First-principles data

Compound; Symmetry; Theory; Average Bader volume of Ag [Å³]; Average Bader volume of Sn [Å³]; Average Bader volume of Te [Å³]
monoclinic Ag₂SnTe₃; Cc; r²SCAN+rVV10; 25.3; 26.8; 39.8